Calculated properties

compound	symmetry	theory	E_f [eV atom⁻¹]
rhombohedral Ru3Te2	#155	SCAN	0.34